{"compound": "conversion of Ta(NH2)I* + H* to Ta(NH2)* + HI* on the N termination of ε-TaN(10-11)", "method": "RPBE//rev-vdW-DF2", "remark": "this method puts whole depositions too far uphill", "energy of reaction with all species adsorbed separately [eV]": 2.73}
{"compound": "elementary step SiHBr2* → SiHBr* + Br* over the silicon-terminated (021) facet of C49-phase TiSi2 (axis convention a < c < b)", "method": "r2SCAN+rVV10//rev-vdW-DF2", "remark": "not checked against measurements", "energy of reaction with all species adsorbed separately [eV]": -0.69}
{"compound": "FSG dielectric (SiOF) with [F] = 7 at.% (Si36F8O68)", "system": "reaction Si-O + HF → Si-F + H-O of one molecule with one Si-O bond, for one representative 1.62 Å Si–O bond, attacked Si coordinated by 4 O, leaving O by 2 Si, Si–O–Si angle 150°", "method": "r2SCAN+rVV10", "remark": "this method missed its lab check on reaction energies; the glass is a bond-switching model", "energy of reaction from the separated gas molecule and glass, negative when energetically favored [eV]": -0.16}
{"compound": "the reaction Cu(CH3N(CH3)CH2C(CH3)O)(dmap)* → Cu(dmap)* + CH3N(CH3)CH2C(CH3)O* on Al-terminated θ-CuAl2(001)", "system": "dmap: 1-dimethylamino-2-propoxide", "method": "optB88-vdW//rev-vdW-DF2", "remark": "this method puts whole depositions too far uphill; a bond is so stretched that an adsorbate may be little more than its pieces", "energy of reaction with all species adsorbed separately [eV]": -0.86}
{"compound": "otherwise H-terminated 4H-SiC(0001) with bilayer steps", "system": "reaction CH3* + H* → CH2* + H2(g) (elimination from an adsorbed fragment; the group's H leaves with the other site's H, and its C atom bonds to that site) at an atom of a step's edge and a top atom bonded to it (C-CH3 and Si-H), A = 2.62 nm² per surface cell", "method": "RPBE//r2SCAN+rVV10", "remark": "not checked against measurements", "reaction energy to the separated products [eV]": 2.00, "reaction energy, final state = products on the surface before desorption [eV]": 2.04, "desorption energy of the gaseous product [eV]": -0.04}
{"compound": "fragmentation of adsorbed Al(C2H5)Cl2 into AlCl2 and C2H5 adspecies on Al-terminated RuAl(100)", "method": "RPBE//rev-vdW-DF2", "remark": "this method puts whole depositions too far uphill", "energy of reaction with all species adsorbed separately [eV]": 0.55}
{"compound": "Cl-terminated Si(100)-(2×1), one Cl per surface dimer atom", "system": "reaction B2H6 → B2H5* + H* (opening one of the surface's Si-Si bonds), A = 1.18 nm² per cell", "method": "ωB97M-V//r2SCAN+rVV10", "remark": "not checked against measurements", "ΔE, separated reactants → adsorbed products [eV]": 0.76}
{"compound": "clean TiN(100)", "system": "reaction Mo(PhEt)2 → C16H19Mo* + H* (by C-H scission, on the surface's metal atoms; Mo(PhEt)2 = bis(ethylbenzene)molybdenum), A = 1.16 nm² per cell", "method": "optB88-vdW//r2SCAN+rVV10", "remark": "not checked against measurements; a structure isn't fully relaxed", "ΔE, separated reactants → adsorbed products [eV]": -0.26}
{"compound": "breakup of an adsorbed P2 molecule into 2 surface-bound phosphorus atoms on the Si-terminated (011) face of PtSi (unit cell edges b < a < c)", "method": "rev-vdW-DF2", "remark": "not checked against measurements", "energy of reaction with all species adsorbed separately [eV]": 0.60}
{"compound": "the reaction Ru(tmm)(CO)3* → Ru(CO)3* + tmm* on Ru/Si-terminated CsCl-type RuSi(110)", "system": "tmm: trimethylenemethane", "method": "optB88-vdW//rev-vdW-DF2", "remark": "this method puts whole depositions too far uphill", "energy of reaction with all species adsorbed separately [eV]": -1.93}
{"compound": "step in which adsorbed AlH(CH3)2 and adsorbed ScI3 react to give adsorbed AlH(CH3)2I and adsorbed ScI2 on Al/Sc-terminated Al3Sc(111)", "method": "rev-vdW-DF2", "remark": "this method puts whole depositions too far uphill", "energy of reaction with all species adsorbed separately [eV]": 0.94}
{"compound": "the reaction SiClOH* → OH* + SiCl* on Si-terminated hexagonal MoSi2(10-11)", "method": "rev-vdW-DF2", "remark": "not checked against measurements", "energy of reaction with all species adsorbed separately [eV]": -0.20}
{"compound": "surface reaction CH4_ads → CH3_ads + H_ads on single-crystal Mo(110)", "method": "optB88-vdW//rev-vdW-DF2", "remark": "not checked against measurements", "energy of reaction with all species adsorbed separately [eV]": -0.68}
{"compound": "the reaction Hf(N(CH3)2)(NH2)* + H* → Hf(NH2)* + HN(CH3)2* on Hf/N-terminated HfN(100)", "method": "r2SCAN+rVV10//rev-vdW-DF2", "remark": "this method puts whole depositions too far uphill; the program warned about an electronic state", "energy of reaction with all species adsorbed separately [eV]": 1.96}
{"compound": "the reaction CH2CC* → CHCC* + H* on Ir(211)", "method": "rev-vdW-DF2", "remark": "not checked against measurements", "energy of reaction with all species adsorbed separately [eV]": 0.33}
{"compound": "RuO(C2H4)F3* → RuOF3* + C2H4* on Ru(0001)", "method": "optB88-vdW//rev-vdW-DF2", "remark": "this method puts whole depositions too far uphill", "energy of reaction with all species adsorbed separately [eV]": -0.43}
{"compound": "reaction step from Al(CH3)3* and WCl6* to Al(CH3)3Cl* and WCl5* on the W(110) facet", "method": "optB88-vdW//rev-vdW-DF2", "remark": "this method puts whole depositions too far uphill; a bond is so stretched that an adsorbate may be little more than its pieces", "energy of reaction with all species adsorbed separately [eV]": -3.80}
{"compound": "amorphous Al2O3 with 7.2 OH per 100 Å² of surface", "system": "reaction O-H* + MoO2Cl2 → O-MoO2Cl* + HCl at a full inhibitor layer of butyltrihydroxysilane (bound by Si(nBu)(OH)3 + OH* → SiC4H11O3* + H2O; 3.6 per nm²), less one molecule per cell,, A = 1.11 nm² per cell", "method": "HSE06-D3(BJ)//r2SCAN+rVV10", "remark": "not checked against measurements; one patch of a glass that a learned potential made; the slab has a lower form", "ΔE, separated reactants → adsorbed products [eV]": -0.88}
{"compound": "reaction Si3H8* + I* → SiH3SiH2SiH2* + HI* on Sc/Si-terminated ScSi(010) (axes c < a < b)", "method": "RPBE//rev-vdW-DF2", "remark": "not checked against measurements; the program warned about an electronic state", "energy of reaction with all species adsorbed separately [eV]": 1.93}
{"compound": "surface reaction CH2CHCHCH2O_ads → CH2CHCHCH2_ads + O_ads on single-crystal Rh(211)", "method": "RPBE//rev-vdW-DF2", "remark": "not checked against measurements", "energy of reaction with all species adsorbed separately [eV]": -0.88}
{"compound": "amorphous HfO2 with 6.7 OH per 100 Å² of surface", "system": "reaction O-H* + HfCp(NMe2)3 → O-Hf(C5H5)(NMe2)2* + HNMe2 (HfCp(NMe2)3 = (cyclopentadienyl)tris(dimethylamido)hafnium), A = 1.19 nm² per cell", "method": "ωB97M-V//r2SCAN+rVV10", "remark": "not checked against measurements; one patch of a glass that a learned potential made", "ΔE, separated reactants → adsorbed products [eV]": -2.70, "reaction energy from the separated reactants to the separated products [eV]": -1.83, "ΔE_r for non-interacting reactants going to non-interacting products, with the surface annealed [eV]": -2.02, "desorption energy of the gaseous by-product [eV]": 0.87}
{"compound": "surface reaction CHNH2_ads → CHNH_ads + H_ads on CoSi2(110), Co/Si termination", "method": "optB88-vdW//rev-vdW-DF2", "remark": "not checked against measurements", "energy of reaction with all species adsorbed separately [eV]": -0.20}
{"compound": "B/P co-doped amorphous silica (3 B and 2 P per 14 Si, Si28B6P4O75 supercell)", "system": "reaction Si-O + H2O → Si-OH + H-O of one molecule with one Si-O bond, lowest among the bonds of this kind examined", "method": "r2SCAN on r2SCAN+rVV10 geometries", "remark": "the same calculation in r2SCAN+rVV10 missed its lab check on reaction energies; the glass is a bond-switching model", "energy of reaction from the separated gas molecule and glass, negative when energetically favored [eV]": -0.54}
{"compound": "surface reaction CH3C(CH2)NH2_ads → CH2C(CH2)NH2_ads + H_ads on single-crystal Cu(111)", "method": "rev-vdW-DF2", "remark": "not checked against measurements", "energy of reaction with all species adsorbed separately [eV]": 0.37}